Relaxed structures from a DFT study of these cases:
- dichlorobis(cyclopentadienyl)hafnium adsorbed on a full inhibitor layer of aniline (bound by aniline → C6H6N* + ½ H2; 2.7 per nm²) on bare W(110)
- the reaction HfCp2Cl2 → Hf(C5H5)2Cl* + Cl* (HfCp2Cl2 = dichlorobis(cyclopentadienyl)hafnium) at a full inhibitor layer of aniline (bound by aniline → C6H6N* + ½ H2; 2.7 per nm²) on bare W(110)
- the reaction [C6H6N]* + HfCp2Cl2 → Cl* + [C6H6N]Hf(C5H5)2Cl* (HfCp2Cl2 = dichlorobis(cyclopentadienyl)hafnium) at a full inhibitor layer of aniline (bound by aniline → C6H6N* + ½ H2; 2.7 per nm²) on bare W(110)
- the reaction HfCp2Cl2 → C10H9Cl2Hf* + H* (by C-H scission; HfCp2Cl2 = dichlorobis(cyclopentadienyl)hafnium) at a full inhibitor layer of aniline (bound by aniline → C6H6N* + ½ H2; 2.7 per nm²) on bare W(110)
- dichlorobis(cyclopentadienyl)hafnium adsorbed on a full inhibitor layer of aniline (bound by aniline → C6H6N* + ½ H2; 2.7 per nm²), less one molecule per cell, on bare W(110)
- the reaction HfCp2Cl2 → C10H9Cl2Hf* + H* (by C-H scission; HfCp2Cl2 = dichlorobis(cyclopentadienyl)hafnium) at a full inhibitor layer of aniline (bound by aniline → C6H6N* + ½ H2; 2.7 per nm²), less one molecule per cell, on bare W(110)
- the reaction [C6H6N]* + HfCp2Cl2 → Cl* + [C6H6N]Hf(C5H5)2Cl* (HfCp2Cl2 = dichlorobis(cyclopentadienyl)hafnium) at a full inhibitor layer of aniline (bound by aniline → C6H6N* + ½ H2; 2.7 per nm²), less one molecule per cell, on bare W(110)

They can include metastable forms and reference structures, such as a clean host or a free molecule. Learned potentials proposed many of the starting structures, and made any amorphous part.

A slab (C34Cl2H34HfN4W84), relaxed in r2SCAN+rVV10 with the first 42 atoms held:
159
Lattice="12.9382 0 0 -5.9863 11.47 0 0 0 27.5" pbc="T T F"
W 3.862 0.273 6
W 11.586 0.819 6
W 6.373 1.365 6
W 1.159 1.912 6
W 8.883 2.458 6
W 3.669 3.004 6
W -1.545 3.55 6
W 6.179 4.096 6
W 0.965 4.643 6
W 8.69 5.189 6
W 3.476 5.735 6
W -1.738 6.281 6
W 5.986 6.827 6
W 0.772 7.374 6
W 8.497 7.92 6
W 3.283 8.466 6
W -1.931 9.012 6
W 5.793 9.558 6
W 0.579 10.104 6
W -4.635 10.651 6
W 3.09 11.197 6
W 0 0 8.235
W 7.724 0.546 8.235
W 2.51 1.092 8.235
W 10.235 1.639 8.235
W 5.021 2.185 8.235
W -0.193 2.731 8.235
W 7.531 3.277 8.235
W 2.317 3.823 8.235
W 10.042 4.37 8.235
W 4.828 4.916 8.235
W -0.386 5.462 8.235
W 7.338 6.008 8.235
W 2.124 6.554 8.235
W -3.09 7.101 8.235
W 4.635 7.647 8.235
W -0.579 8.193 8.235
W 7.145 8.739 8.235
W 1.931 9.285 8.235
W -3.283 9.832 8.235
W 4.441 10.378 8.235
W -0.772 10.924 8.235
W 3.866 0.261 10.435
W 11.589 0.83 10.446
W 6.205 4.093 10.424
W 0.773 7.407 10.443
W 6.369 1.356 10.466
W 1.153 1.909 10.531
W 8.886 2.464 10.478
W 3.663 2.997 10.5
W -1.554 3.545 10.459
W 0.972 4.636 10.486
W 8.705 5.189 10.489
W 3.469 5.74 10.489
W -1.744 6.285 10.47
W 5.991 6.82 10.464
W 8.483 7.918 10.467
W 3.274 8.454 10.454
W -1.94 9.015 10.456
W 5.793 9.558 10.509
W 0.575 10.108 10.452
W -4.634 10.654 10.495
W 3.079 11.181 10.48
W -0.379 5.49 12.541
W 10.232 1.649 12.583
W 5.036 2.159 12.598
W 7.525 3.225 12.595
W 4.894 4.832 12.643
W 2.114 6.529 12.63
W -3.311 9.794 12.603
W 4.421 10.394 12.599
W 7.741 0.49 12.703
W 2.604 1.044 12.707
W -0.171 2.753 12.68
W 10.058 4.425 12.742
W 7.298 6.027 12.675
W -3.065 7.128 12.664
W 4.642 7.624 12.737
W -0.596 8.22 12.657
W 7.096 8.747 12.68
W -0.767 10.945 12.656
W 12.785 0.017 12.84
W 1.938 9.241 12.768
W 2.283 3.885 12.883
N 2.646 5.552 14.426
N -2.978 5.888 14.438
N 1.025 3.066 14.461
Cl 9.273 2.943 14.6
C 4.039 5.901 14.592
C -5.135 10.356 14.604
C -3.766 10.992 14.595
C 1.019 1.662 14.671
C 0.413 8.691 14.729
C -0.736 9.578 14.686
C 2.285 0.98 14.828
C 4.93 4.775 14.813
C 6.356 5.064 14.778
H 9.032 5.823 14.841
C 5.9 7.511 14.833
H -0.718 4.661 14.915
C 6.869 6.407 14.884
C 4.481 7.253 14.894
C 1.749 9.212 14.918
H 7.831 9.306 14.912
C 1.907 10.666 14.858
C -0.545 11.016 14.886
C -0.231 1.041 15.014
C 6.764 0.042 15.135
H 0.256 7.687 15.109
H -1.662 9.174 15.075
C 6.648 11.104 15.079
H 6.991 4.269 15.158
H -3.028 10.443 15.183
H 2.856 11.03 15.224
H 11.88 1.667 15.323
H 0.701 3.598 15.264
H 2.093 5.601 15.28
H 6.198 8.419 15.346
H 4.642 0.068 15.396
H 4.56 3.921 15.373
H 3.848 7.926 15.45
H 2.986 1.392 15.55
C -2.093 6.154 15.508
H 5.796 10.602 15.52
H 7.698 6.561 15.573
H 2.403 8.665 15.582
C -0.901 5.444 15.656
H 6.16 1.814 15.755
N 6.958 1.186 15.885
H 9.929 0.896 16.038
H -3.352 7.667 16.369
C -2.431 7.102 16.483
C -0.069 5.67 16.749
H 0.833 5.078 16.885
C 9.789 0.965 17.104
H -0.308 10.183 17.32
H 9.949 3.153 17.446
H 4.27 0.997 17.522
C -1.594 7.334 17.566
C -0.406 6.62 17.707
H 3.428 10.323 17.715
C 9.806 2.161 17.846
Hf 7.429 1.291 17.95
C 3.515 11.366 17.986
Cl 6.938 3.634 18.06
C -0.256 10.894 18.131
C 4.989 0.627 18.238
H -1.872 8.076 18.306
H 0.238 6.791 18.561
C 9.557 1.833 19.203
C 9.391 0.437 19.292
C 0.581 10.801 19.261
C 5.367 1.27 19.434
H 1.265 9.993 19.469
H 5.001 2.222 19.782
H 9.485 2.537 20.018
C 6.357 0.483 20.065
H 3.205 11.35 20.194
H 6.848 0.71 20.999

A slab (C34Cl2H34HfN4W84), relaxed in r2SCAN+rVV10 with the first 42 atoms held:
159
Lattice="12.9382 0 0 -5.9863 11.47 0 0 0 27.5" pbc="T T F"
W 3.862 0.273 6
W 11.586 0.819 6
W 6.373 1.365 6
W 1.159 1.912 6
W 8.883 2.458 6
W 3.669 3.004 6
W -1.545 3.55 6
W 6.179 4.096 6
W 0.965 4.643 6
W 8.69 5.189 6
W 3.476 5.735 6
W -1.738 6.281 6
W 5.986 6.827 6
W 0.772 7.374 6
W 8.497 7.92 6
W 3.283 8.466 6
W -1.931 9.012 6
W 5.793 9.558 6
W 0.579 10.104 6
W -4.635 10.651 6
W 3.09 11.197 6
W 0 0 8.235
W 7.724 0.546 8.235
W 2.51 1.092 8.235
W 10.235 1.639 8.235
W 5.021 2.185 8.235
W -0.193 2.731 8.235
W 7.531 3.277 8.235
W 2.317 3.823 8.235
W 10.042 4.37 8.235
W 4.828 4.916 8.235
W -0.386 5.462 8.235
W 7.338 6.008 8.235
W 2.124 6.554 8.235
W -3.09 7.101 8.235
W 4.635 7.647 8.235
W -0.579 8.193 8.235
W 7.145 8.739 8.235
W 1.931 9.285 8.235
W -3.283 9.832 8.235
W 4.441 10.378 8.235
W -0.772 10.924 8.235
W 3.863 0.262 10.439
W 6.212 4.095 10.431
W 0.771 7.401 10.432
W 3.283 8.458 10.446
W 0.578 10.116 10.447
W 11.586 0.834 10.462
W 6.364 1.35 10.461
W 1.153 1.905 10.539
W 8.886 2.467 10.491
W 3.666 2.992 10.511
W -1.554 3.544 10.465
W 0.977 4.634 10.491
W 8.711 5.202 10.472
W 3.464 5.743 10.488
W -1.749 6.269 10.466
W 5.991 6.83 10.458
W 8.488 7.922 10.469
W -1.932 9.014 10.458
W 5.795 9.565 10.517
W -4.634 10.655 10.491
W 3.096 11.189 10.471
W 10.211 1.688 12.623
W 5.039 2.151 12.606
W 7.511 3.302 12.571
W 4.89 4.846 12.629
W -0.372 5.495 12.557
W -0.594 8.169 12.596
W -3.284 9.783 12.608
W 4.378 10.436 12.629
W 7.727 0.58 12.743
W 2.629 1.02 12.746
W -0.15 2.765 12.676
W 7.302 6.045 12.657
W 2.097 6.541 12.654
W -3.063 7.134 12.665
W 4.625 7.637 12.716
W 7.067 8.756 12.683
W 1.922 9.258 12.676
W -0.742 10.917 12.695
W 12.79 0.033 12.837
W 10.066 4.423 12.785
W 2.29 3.867 12.882
N 2.647 5.516 14.421
N -2.968 5.922 14.445
N 1.028 3.015 14.47
C 0.213 9.401 14.481
C 4.028 5.904 14.595
C -5.165 10.301 14.581
C -3.791 10.919 14.569
C 1.016 1.598 14.655
C 6.378 5.122 14.748
C 2.401 10.509 14.669
C 2.285 0.901 14.848
Cl 9.896 2.907 14.835
C 4.958 4.811 14.79
C 5.839 7.56 14.829
H -0.364 8.495 14.778
C 1.647 9.263 14.794
H 9.068 5.807 14.895
C 6.845 6.481 14.86
C 4.423 7.273 14.884
H 7.797 9.246 14.878
C -0.488 10.648 14.88
C 7.709 0.328 14.953
C -0.232 0.985 15.028
H -0.633 4.811 14.991
H 3.446 10.483 15.012
H 7.026 4.336 15.136
H -3.053 10.329 15.119
C 6.64 11.055 15.084
C 6.302 0.314 15.196
H 11.88 1.609 15.345
H 0.698 3.531 15.283
H 4.638 3.907 15.28
H 2.08 5.581 15.263
H 8.27 1.128 15.417
H 3.753 7.938 15.414
H 6.115 8.468 15.352
C -2.056 6.316 15.458
H 7.688 6.657 15.525
H 1.958 8.474 15.47
H -1.382 10.539 15.485
H 5.776 10.557 15.506
H 4.75 1.448 15.59
C -0.831 5.672 15.635
H 2.907 1.231 15.673
N 5.716 1.365 15.899
H -3.342 7.874 16.183
C -2.394 7.362 16.325
H 3.372 3.063 16.418
C 0.031 6.059 16.658
H 0.951 5.51 16.839
H 0.581 10.309 17.23
C -1.521 7.764 17.325
H 8.774 0.365 17.409
C 3.746 2.983 17.428
C -0.299 7.117 17.497
Cl 7.672 3.657 17.669
H 4.899 4.863 17.67
Hf 6.03 1.906 17.912
H -1.796 8.585 17.978
C 0.831 10.977 18.041
C 7.98 0.306 18.135
H 2.965 0.998 18.08
C 4.522 3.946 18.097
C 3.529 1.892 18.305
H 0.377 7.42 18.289
C 0.038 11.228 19.181
C 7.922 1.024 19.352
C 4.778 3.464 19.405
H -0.917 10.775 19.402
C 4.141 2.209 19.538
H 8.652 1.739 19.696
C 6.718 0.692 20
H 5.365 3.966 20.159
H 4.13 1.593 20.422
H 6.386 1.081 20.95

A slab (C24H24N4W84), relaxed in r2SCAN+rVV10 with the first 42 atoms held:
136
Lattice="12.9382 0 0 -5.9863 11.47 0 0 0 25" pbc="T T F"
W 3.862 0.273 6
W 11.586 0.819 6
W 6.373 1.365 6
W 1.159 1.912 6
W 8.883 2.458 6
W 3.669 3.004 6
W -1.545 3.55 6
W 6.179 4.096 6
W 0.965 4.643 6
W 8.69 5.189 6
W 3.476 5.735 6
W -1.738 6.281 6
W 5.986 6.827 6
W 0.772 7.374 6
W 8.497 7.92 6
W 3.283 8.466 6
W -1.931 9.012 6
W 5.793 9.558 6
W 0.579 10.104 6
W -4.635 10.651 6
W 3.09 11.197 6
W 0 0 8.235
W 7.724 0.546 8.235
W 2.51 1.092 8.235
W 10.235 1.639 8.235
W 5.021 2.185 8.235
W -0.193 2.731 8.235
W 7.531 3.277 8.235
W 2.317 3.823 8.235
W 10.042 4.37 8.235
W 4.828 4.916 8.235
W -0.386 5.462 8.235
W 7.338 6.008 8.235
W 2.124 6.554 8.235
W -3.09 7.101 8.235
W 4.635 7.647 8.235
W -0.579 8.193 8.235
W 7.145 8.739 8.235
W 1.931 9.285 8.235
W -3.283 9.832 8.235
W 4.441 10.378 8.235
W -0.772 10.924 8.235
W -1.553 3.557 10.445
W 0.766 7.403 10.433
W 3.285 8.456 10.448
W 0.59 10.11 10.437
W 3.103 11.172 10.445
W 3.881 0.289 10.457
W 11.589 0.843 10.463
W 6.359 1.35 10.467
W 1.156 1.916 10.53
W 8.887 2.457 10.48
W 3.652 3.007 10.511
W 6.197 4.07 10.451
W 0.968 4.644 10.494
W 8.696 5.196 10.468
W 3.464 5.741 10.49
W -1.753 6.284 10.465
W 5.988 6.818 10.465
W 8.486 7.918 10.483
W -1.935 9.018 10.459
W 5.8 9.558 10.514
W -4.633 10.659 10.492
W 10.264 1.711 12.581
W 7.563 3.313 12.596
W 4.873 4.81 12.641
W -0.389 5.512 12.555
W 2.079 6.563 12.646
W -0.602 8.197 12.611
W -3.283 9.788 12.602
W 4.399 10.418 12.601
W 7.811 0.557 12.689
W 2.62 1.047 12.706
W -0.191 2.784 12.688
W 10.028 4.398 12.708
W 7.288 6.03 12.683
W -3.066 7.13 12.669
W 4.619 7.634 12.724
W 7.076 8.751 12.681
W 1.924 9.267 12.696
W -0.713 10.891 12.668
W 12.792 0.033 12.829
W 5.088 2.124 12.807
W 2.255 3.89 12.863
N 2.604 5.563 14.411
N 9.925 5.759 14.428
N 1.008 3.034 14.46
C 3.988 5.939 14.572
C 0.123 9.534 14.604
C -5.17 10.326 14.568
C -3.8 10.954 14.555
C 6.253 0.551 14.684
C 0.997 1.622 14.66
N 5.625 1.826 14.74
C 7.703 0.481 14.848
C 2.273 0.936 14.815
C 4.879 4.816 14.807
C 6.304 5.094 14.773
H 9.004 5.708 14.845
C 5.827 7.546 14.844
C 1.564 9.4 14.845
C 2.333 10.623 14.754
C -0.547 10.826 14.815
C 6.811 6.445 14.871
C 4.408 7.293 14.893
H -0.465 8.661 14.937
H 7.797 9.27 14.867
C -0.249 1.004 15.029
H -0.658 4.743 14.976
H -3.05 10.36 15.087
H 3.365 10.58 15.114
C 6.621 11.07 15.067
H 6.938 4.293 15.152
H 11.855 1.625 15.336
H 0.706 3.56 15.276
H 2.043 5.634 15.256
H 8.183 1.256 15.435
H 4.499 3.977 15.377
C -2.118 6.207 15.431
H 3.743 7.972 15.411
H 6.129 8.452 15.357
H -1.434 10.885 15.436
H 5.013 1.951 15.544
H 7.651 6.6 15.546
H 1.904 8.595 15.486
H 5.769 10.564 15.504
H 2.958 1.312 15.573
C -0.874 5.604 15.612
H -3.444 7.745 16.134
C -2.488 7.255 16.286
C -0.027 6.022 16.636
H 0.907 5.501 16.822
C -1.628 7.688 17.285
C -0.391 7.072 17.469
H -1.924 8.509 17.927
H 0.272 7.399 18.26

A slab (C28Cl2H28HfN3W84), relaxed in r2SCAN+rVV10 with the first 42 atoms held:
146
Lattice="12.9382 0 0 -5.9863 11.47 0 0 0 27.5" pbc="T T F"
W 3.862 0.273 6
W 11.586 0.819 6
W 6.373 1.365 6
W 1.159 1.912 6
W 8.883 2.458 6
W 3.669 3.004 6
W -1.545 3.55 6
W 6.179 4.096 6
W 0.965 4.643 6
W 8.69 5.189 6
W 3.476 5.735 6
W -1.738 6.281 6
W 5.986 6.827 6
W 0.772 7.374 6
W 8.497 7.92 6
W 3.283 8.466 6
W -1.931 9.012 6
W 5.793 9.558 6
W 0.579 10.104 6
W -4.635 10.651 6
W 3.09 11.197 6
W 0 0 8.235
W 7.724 0.546 8.235
W 2.51 1.092 8.235
W 10.235 1.639 8.235
W 5.021 2.185 8.235
W -0.193 2.731 8.235
W 7.531 3.277 8.235
W 2.317 3.823 8.235
W 10.042 4.37 8.235
W 4.828 4.916 8.235
W -0.386 5.462 8.235
W 7.338 6.008 8.235
W 2.124 6.554 8.235
W -3.09 7.101 8.235
W 4.635 7.647 8.235
W -0.579 8.193 8.235
W 7.145 8.739 8.235
W 1.931 9.285 8.235
W -3.283 9.832 8.235
W 4.441 10.378 8.235
W -0.772 10.924 8.235
W 3.873 0.272 10.441
W 3.281 8.45 10.446
W 0.586 10.108 10.433
W 3.116 11.161 10.414
W 11.591 0.83 10.458
W 6.355 1.366 10.457
W 1.154 1.916 10.53
W 8.895 2.471 10.47
W 3.645 3.006 10.493
W -1.537 3.564 10.463
W 6.203 4.084 10.458
W 0.967 4.64 10.496
W 8.692 5.198 10.473
W 3.457 5.742 10.487
W -1.762 6.29 10.47
W 5.993 6.818 10.469
W 0.749 7.383 10.454
W 8.484 7.915 10.482
W -1.936 9.016 10.477
W 5.807 9.546 10.517
W -4.627 10.654 10.503
W 7.84 0.529 12.547
W 10.254 1.674 12.599
W 4.849 4.863 12.636
W 2.073 6.565 12.647
W -0.586 8.264 12.605
W -3.281 9.838 12.625
W 4.399 10.404 12.585
W 2.641 1.069 12.717
W 5.046 2.15 12.652
W -0.174 2.741 12.657
W 7.521 3.281 12.69
W 10.006 4.327 12.69
W -0.441 5.504 12.675
W 7.314 6.014 12.683
W -3.098 7.12 12.73
W 4.617 7.623 12.725
W 7.091 8.741 12.689
W 1.907 9.24 12.692
W -0.697 10.923 12.708
W 12.803 0.005 12.834
W 2.274 3.89 12.851
N 6.391 2.258 14.335
N 0.993 3.062 14.438
N 2.635 5.569 14.417
C -1.347 6.976 14.514
C 6.758 0.886 14.555
C 4.012 5.984 14.578
C -5.041 10.335 14.629
C 2.545 10.618 14.605
C -3.69 11.013 14.598
C 8.171 0.578 14.696
C 1.029 1.656 14.651
C 9.779 5.459 14.738
C 2.319 1.007 14.83
C -1.883 4.683 14.762
C 4.948 4.896 14.809
C 6.364 5.242 14.826
C -0.733 5.641 14.833
C 5.795 7.669 14.835
C 6.811 6.605 14.879
C 4.385 7.353 14.893
H -0.764 7.828 14.859
C 1.562 9.584 14.88
C 0.16 10.006 14.923
H 3.576 10.403 14.93
C -0.251 11.374 14.885
C -0.197 1 15.021
C -2.782 6.879 14.983
H 7.927 9.299 14.978
H -2.899 10.488 15.145
C 6.73 11.068 15.091
H 8.83 1.275 15.21
H 6.112 2.748 15.185
H 0.63 3.572 15.243
H -1.818 3.691 15.179
H 8.896 5.055 15.197
H -3.449 7.697 15.215
H 7.028 4.515 15.284
H 2.121 5.509 15.296
H 6.061 8.592 15.335
H 4.858 0.217 15.444
H 11.905 1.59 15.377
H 4.583 4.048 15.383
H 3.691 8.01 15.401
H 0.147 5.518 15.456
H 7.676 6.794 15.507
H 1.847 8.749 15.515
H -0.52 9.363 15.46
H 5.895 10.553 15.546
H 2.992 1.432 15.57
H -2.083 9.041 16.829
Hf -1.936 5.888 16.929
H 0.413 8.013 17.008
Cl -0.569 3.926 17.54
C -1.745 8.293 17.53
C -0.436 7.746 17.62
Cl 8.958 4.939 17.762
C -2.534 7.701 18.538
C -0.424 6.834 18.701
H -3.586 7.877 18.704
H 0.415 6.236 19.014
C -1.719 6.793 19.256
H -2.045 6.15 20.058

A slab (C28Cl2H28HfN3W84), relaxed in r2SCAN+rVV10 with the first 42 atoms held:
146
Lattice="12.9382 0 0 -5.9863 11.47 0 0 0 27.5" pbc="T T F"
W 3.862 0.273 6
W 11.586 0.819 6
W 6.373 1.365 6
W 1.159 1.912 6
W 8.883 2.458 6
W 3.669 3.004 6
W -1.545 3.55 6
W 6.179 4.096 6
W 0.965 4.643 6
W 8.69 5.189 6
W 3.476 5.735 6
W -1.738 6.281 6
W 5.986 6.827 6
W 0.772 7.374 6
W 8.497 7.92 6
W 3.283 8.466 6
W -1.931 9.012 6
W 5.793 9.558 6
W 0.579 10.104 6
W -4.635 10.651 6
W 3.09 11.197 6
W 0 0 8.235
W 7.724 0.546 8.235
W 2.51 1.092 8.235
W 10.235 1.639 8.235
W 5.021 2.185 8.235
W -0.193 2.731 8.235
W 7.531 3.277 8.235
W 2.317 3.823 8.235
W 10.042 4.37 8.235
W 4.828 4.916 8.235
W -0.386 5.462 8.235
W 7.338 6.008 8.235
W 2.124 6.554 8.235
W -3.09 7.101 8.235
W 4.635 7.647 8.235
W -0.579 8.193 8.235
W 7.145 8.739 8.235
W 1.931 9.285 8.235
W -3.283 9.832 8.235
W 4.441 10.378 8.235
W -0.772 10.924 8.235
W 3.873 0.276 10.439
W 0.758 7.401 10.44
W 3.288 8.446 10.448
W 0.591 10.105 10.43
W 3.115 11.165 10.421
W 11.592 0.84 10.464
W 6.357 1.363 10.464
W 1.151 1.92 10.53
W 8.884 2.459 10.482
W 3.639 3.012 10.481
W -1.555 3.557 10.454
W 6.207 4.082 10.47
W 0.96 4.647 10.493
W 8.696 5.18 10.483
W 3.461 5.743 10.486
W -1.755 6.288 10.474
W 5.998 6.815 10.466
W 8.494 7.911 10.492
W -1.926 9.026 10.476
W 5.809 9.55 10.514
W -4.629 10.66 10.498
W 7.85 0.521 12.596
W 10.26 1.684 12.589
W 4.846 4.856 12.629
W -0.43 5.519 12.561
W -0.601 8.237 12.625
W -3.282 9.836 12.617
W 4.412 10.404 12.585
W 2.635 1.065 12.707
W 5.03 2.15 12.651
W -0.192 2.789 12.693
W 7.51 3.259 12.708
W 10.016 4.357 12.672
W 7.343 6.001 12.707
W 2.059 6.554 12.667
W -3.096 7.142 12.679
W 4.633 7.617 12.724
W 7.097 8.744 12.687
W 1.937 9.24 12.674
W -0.685 10.928 12.699
W 12.8 0.026 12.831
W 2.267 3.905 12.858
N 6.266 2.111 14.37
N 2.64 5.573 14.436
N 1.016 3.078 14.451
C 6.614 0.712 14.552
C 4.023 5.961 14.595
C -5.08 10.347 14.61
C -3.726 11.01 14.586
C 1.026 1.672 14.676
C 0.106 9.763 14.711
C 2.474 10.524 14.691
C 8.032 0.456 14.761
C 2.307 1 14.825
C 4.936 4.855 14.81
C 6.36 5.163 14.821
C 5.847 7.603 14.843
C 1.537 9.435 14.844
C -0.379 11.146 14.833
C 6.831 6.511 14.887
C 4.426 7.326 14.895
C -0.212 1.026 15.02
H 7.904 9.308 14.952
H 3.499 10.343 15.037
H -0.578 9.004 15.103
H -2.949 10.457 15.121
C 6.692 11.088 15.073
H 6.045 2.599 15.239
H 0.712 3.634 15.242
H 7.035 4.405 15.208
H -0.241 5.613 15.225
H 8.628 1.183 15.305
H 11.869 1.626 15.313
H 4.553 3.989 15.342
H 2.102 5.571 15.303
H 6.137 8.523 15.336
H 7.766 6.691 15.397
H 3.75 7.999 15.407
H 3.011 1.411 15.544
H 1.808 8.581 15.457
H 5.848 10.575 15.514
H -1.228 11.38 15.468
Cl 9.679 4.128 15.63
Cl -2.86 7.593 15.552
C -0.284 5.593 16.313
H -0.623 3.44 16.824
H -0.087 7.757 16.81
C -0.496 4.462 17.146
C -0.226 6.74 17.145
Hf -2.551 5.837 17.235
H 7.307 5.06 17.341
H 7.79 7.673 17.493
C 8.008 5.53 18.012
C 8.263 6.91 18.09
C -0.595 4.915 18.478
C -0.429 6.325 18.476
C 8.871 4.867 18.925
C -3.65 7.12 19.047
H 8.911 3.802 19.1
H -0.765 4.293 19.343
H -0.456 6.969 19.342
H -3.235 8.075 19.332
C 9.639 5.857 19.585
H -2.567 5.682 20.357

A slab (C28Cl2H28HfN3W84), relaxed in r2SCAN+rVV10 with the first 42 atoms held:
146
Lattice="12.9382 0 0 -5.9863 11.47 0 0 0 27.5" pbc="T T F"
W 3.862 0.273 6
W 11.586 0.819 6
W 6.373 1.365 6
W 1.159 1.912 6
W 8.883 2.458 6
W 3.669 3.004 6
W -1.545 3.55 6
W 6.179 4.096 6
W 0.965 4.643 6
W 8.69 5.189 6
W 3.476 5.735 6
W -1.738 6.281 6
W 5.986 6.827 6
W 0.772 7.374 6
W 8.497 7.92 6
W 3.283 8.466 6
W -1.931 9.012 6
W 5.793 9.558 6
W 0.579 10.104 6
W -4.635 10.651 6
W 3.09 11.197 6
W 0 0 8.235
W 7.724 0.546 8.235
W 2.51 1.092 8.235
W 10.235 1.639 8.235
W 5.021 2.185 8.235
W -0.193 2.731 8.235
W 7.531 3.277 8.235
W 2.317 3.823 8.235
W 10.042 4.37 8.235
W 4.828 4.916 8.235
W -0.386 5.462 8.235
W 7.338 6.008 8.235
W 2.124 6.554 8.235
W -3.09 7.101 8.235
W 4.635 7.647 8.235
W -0.579 8.193 8.235
W 7.145 8.739 8.235
W 1.931 9.285 8.235
W -3.283 9.832 8.235
W 4.441 10.378 8.235
W -0.772 10.924 8.235
W 3.873 0.272 10.442
W 3.281 8.449 10.444
W 0.586 10.108 10.433
W 3.117 11.162 10.413
W 11.591 0.83 10.458
W 6.355 1.366 10.458
W 1.154 1.915 10.529
W 8.895 2.471 10.47
W 3.646 3.006 10.493
W -1.537 3.565 10.463
W 6.203 4.085 10.459
W 0.967 4.64 10.496
W 8.692 5.199 10.473
W 3.457 5.741 10.486
W -1.761 6.29 10.469
W 5.993 6.818 10.469
W 0.749 7.382 10.453
W 8.484 7.916 10.482
W -1.935 9.016 10.478
W 5.807 9.546 10.516
W -4.627 10.654 10.503
W 7.841 0.529 12.547
W 10.255 1.674 12.6
W 4.85 4.864 12.636
W 2.072 6.565 12.646
W -0.585 8.265 12.606
W -3.28 9.838 12.628
W 4.4 10.404 12.584
W 2.642 1.068 12.718
W 5.047 2.151 12.653
W -0.177 2.743 12.655
W 7.522 3.281 12.691
W 10.005 4.328 12.691
W -0.439 5.505 12.674
W 7.314 6.015 12.684
W -3.096 7.121 12.735
W 4.616 7.623 12.722
W 7.092 8.741 12.689
W 1.908 9.24 12.687
W -0.697 10.924 12.712
W 12.806 0.007 12.832
W 2.274 3.889 12.849
N 6.39 2.262 14.336
N 0.991 3.055 14.435
N 2.633 5.569 14.416
C -1.345 6.977 14.526
C 6.754 0.888 14.554
C 1.028 1.649 14.647
C 4.01 5.985 14.577
C -5.039 10.329 14.629
C 2.54 10.62 14.601
C -3.688 11.008 14.6
C 8.167 0.579 14.696
C 9.774 5.472 14.74
C 2.32 1.002 14.831
C -1.895 4.684 14.763
C 4.947 4.899 14.81
C 6.362 5.248 14.828
C -0.738 5.635 14.833
C 5.79 7.673 14.831
C 6.808 6.611 14.879
C 4.381 7.355 14.891
H -0.758 7.827 14.867
C 1.556 9.584 14.872
C 0.154 10.009 14.923
H 3.571 10.404 14.927
C -0.256 11.377 14.887
C -0.196 0.993 15.022
C -2.786 6.892 14.97
H 7.93 9.292 14.977
H -2.898 10.484 15.149
C 6.732 11.061 15.091
H 8.826 1.275 15.211
H 6.113 2.752 15.186
H 0.628 3.564 15.242
H -1.836 3.692 15.18
H 8.886 5.075 15.197
H 7.027 4.522 15.287
H 2.12 5.509 15.295
H -3.428 7.696 15.299
H 6.052 8.599 15.328
H 4.854 0.222 15.446
H 11.906 1.583 15.378
H 4.583 4.049 15.381
H 0.146 5.5 15.449
H 3.684 8.014 15.393
H 7.672 6.803 15.506
H 1.844 8.749 15.504
H -0.525 9.367 15.463
H 5.897 10.546 15.545
H 2.988 1.428 15.575
Hf -1.911 5.886 16.922
H -2.055 9.042 16.885
H 0.443 8.004 16.959
Cl -0.6 3.889 17.535
C -0.386 7.728 17.594
C -1.697 8.278 17.559
Cl 8.961 4.983 17.759
C -2.45 7.673 18.587
C -0.339 6.798 18.657
H -3.493 7.85 18.798
H 0.51 6.192 18.929
C -1.613 6.75 19.258
H -1.913 6.092 20.059
